DFT results

Crystal	Symmetry	Method	Remark	Formation energy [eV/atom]
Co7Al	Fm-3m	WC	doubtful: it includes the strain energy of another functional's geometry	-0.05
AuCuS	Cmcm	PET-MAD-S 1.6 (machine-learned potential)	-	-0.15
KAlTe₂	C2/c	DFT-r2SCAN	-	-0.95
Sb6S2Se2Te5	C2/m	rev-vdW-DF2	-	-0.20
V5W2	R-3m	RPA@r2SCAN	-	-0.04
BaSnCu₂P₂	P3̄m1	DFT-r2SCAN	-	-0.39
Zr₆IrBiSb	P6̄2m	PET-OMat-S (machine-learned potential)	-	-0.57
Rh₇Al	Fm3̄m	DFT-r2SCAN	-	-0.29